Calculated properties

formula; symmetry; system; theory; remark; result; observed
Cu12AlZnBi2; P-6m2; -; AM05; -; calculated band-gap energy 0.00 eV; -
GeSi5N8; I-4, tetragonal; +2.25% biaxial strain in the (100) plane, other dimensions held; PBE; -; "E_strained − E_unstrained 16.09 meV/atom; mean in-plane normal stress in the tension-positive convention 11.19 GPa"; -
Co3NiSi8; Cmmm; -1% uniaxial strain along [010]; PBEsol; -; "longest Co bond length in the first coordination shell 2.306 angstrom; average transverse strain 0.379 %"; -
InP; P63/mmc, hexagonal; -; revTPSS; -; ΔEf 0.04 eV per atom; InP (F-43m): formation enthalpy = -88.7 kJ/mol, or -0.46 eV/atom (298 K)
HfZrO4; P21/m; +1% uniaxial strain along [100]; PET-OMat-S (machine-learned potential); -; volume per atom 11.5 Å³ per atom; -
rock-salt AgCl; Fm-3m, cubic; -; PET-OMat-S+D3(BJ) (machine-learned potential); -; ΔEf -0.60 eV per atom; formation enthalpy = -127 kJ/mol (cubic, 298 K)
Ca2AsCl; P3m1, trigonal; -; PBEsol; -; "elastic modulus C33 66.95 GPa; elastic modulus C44 3.77 GPa"; -
GaBNP; P3m1, trigonal; -; PBEsol; -; calculated band-gap energy 0.44 eV; -
HfGe2SiO8; P3, trigonal; -; PBE; -; ΔEf -2.32 eV per atom; -
HfZrS4; P2/m; +6.75% shear strain between [010] and [100]; PBE+D3(BJ); doubtful; static dielectric constant 34.2; -
Ni3Zn3Ge2; Pm, monoclinic; +1.5% biaxial strain in the (001) plane; r2SCAN; -; near-Fermi-level density of states (DOS, window half-width ≈ 0.2 eV) 0.375 states/eV per atom; -
L12 AuCu3; -; -; r2SCAN+SOC; doubtful; "electronic density of states at the Fermi level N(EF) 0.296 states/eV per atom; mean Fermi velocity ⟨vF⟩ 8.076 10⁵ m/s"; -
In2SeS; P-3m1, trigonal; -1.5% biaxial strain in the (0001) plane; PET-OMAD-S+D3(BJ) (machine-learned potential); -; "E_strained − E_unstrained 3.227 meV/atom; mean in-plane normal stress in the tension-positive convention -1.387 GPa"; -
NbWSSe3; P3m1, trigonal; +3% biaxial strain in the (0001) plane, other dimensions held; PBE; -; near-Fermi-level density of states (DOS, window half-width ≈ 0.2 eV) 0.507 states/eV per atom; -
Ni4TiGeO8; F-43m; -; RPBE; not the ground state; largest on-site spin moment 1.532 μB; -
In2GaN3; Cm, monoclinic; -1.5% biaxial strain in the (010) plane, other dimensions held; PBEsol; -; "mh* (harmonic average over directions) 0.151 m_e; E_strained − E_unstrained 7.435 meV/atom; mean in-plane normal stress in the tension-positive convention -5.605 GPa"; -
BaTiO3; Pm-3m, cubic; on the lattice of PbTiO3; GW (G₀W₀@PBE); -; calculated lowest direct bandgap 3.261 eV; unstrained BaTiO3 (Pm-3m): band gap = 3.41 eV (thermal gap from high-temperature equilibrium conductivity (above 600 C), conductivity minimum vs PO2)
Lu2RuFeSi2; P-4m2, tetragonal; -; PET-OMat-S (machine-learned potential); -; "polycrystalline shear modulus in the Voigt-Reuss-Hill approximation 57.82 GPa; isotropic Young's modulus in the Voigt–Reuss–Hill (VRH) scheme 146.2 GPa; elastic modulus C11 186.0 GPa; elastic modulus C12 63.60 GPa; elastic modulus C13 71.77 GPa; elastic modulus C33 148.6 GPa"; -
Ir2NiCu; I4/mmm; -; PBE; -; ΔEf 0.16 eV per atom; -
SiO2; Pnma, orthorhombic; -; TPSS; doubtful: it includes the strain energy of another functional's geometry; energy relative to anatase -29.02 meV/atom; -
InGaN2; P-4m2, tetragonal; -; r2SCAN; -; lowest zone-center optical phonon frequency (negative if imaginary) 147.4 cm-1; -
VNbN2; P-6m2, hexagonal; +1% biaxial strain in the (11-20) plane; PBE; -; "a 2.911 angstrom; lattice parameter c 5.414 angstrom; crystallographic density Dx 7.242 g cm⁻³; avg. NN distance rNN 2.126 angstrom; smallest first-neighbour distance of nitrogen 2.102 angstrom; longest N bond length in the first coordination shell 2.206 angstrom"; -
Cs2AgSbBr6 double perovskite; Fm-3m, cubic; -; PBEsol; -; static dielectric constant 14.8; -
ZrSiO4; F-43m, cubic; -; PBE; -; "polycrystalline shear modulus in the Voigt-Reuss-Hill approximation 19.79 GPa; isotropic Young's modulus in the Voigt–Reuss–Hill (VRH) scheme 55.77 GPa; elastic modulus C11 119.5 GPa; elastic modulus C12 93.31 GPa; elastic modulus C44 26.14 GPa"; ZrSiO4 (zircon, I41/amd): shear modulus = 109 GPa (single crystal, 298 K, isotropic average, nonmetamict), Young's modulus = 195 GPa (ceramic, 298 K, monolithic, average of four samples, flexure load-deflection)
Al2AsSb; P3m1, trigonal; -; PBEsol; -; lowest zone-center optical phonon frequency (negative if imaginary) 33.67 cm-1; -
Au4NF; I-4m2; -; WC; -; near-Fermi-level density of states (DOS, window half-width ≈ 0.2 eV) 0.355 states/eV per atom; -
GaB5N5P; P3m1; -; LDA; doubtful: it includes the strain energy of another functional's geometry; ΔEf -0.57 eV per atom; -
InAl2Sb3; P3m1, trigonal; +1.5% uniaxial strain along [1-100], other dimensions held; PBE0; -; calculated band-gap energy 1.61 eV; -
KY3S3TeSe; P-6, hexagonal; -; PBEsol; -; mh* (harmonic average over directions) 0.722 m_e; -
Y3Sc2GaN6; P3m1; -; PBE; -; mh* (harmonic average over directions) 0.535 m_e; -
InGaAl2Sb4; P1, triclinic; P1 order with 50% unlike pairs; LAK; doubtful: it includes the strain energy of another functional's geometry; ΔEf -0.25 eV per atom; -
MgZn3O4; Pm, monoclinic; at 4 GPa; PBE; -; "a 5.211 angstrom; b 3.267 angstrom; lattice parameter c 5.630 angstrom; crystallographic density Dx 4.928 g cm⁻³; avg. NN distance rNN 1.974 angstrom; smallest first-neighbour distance of oxygen 1.960 angstrom"; -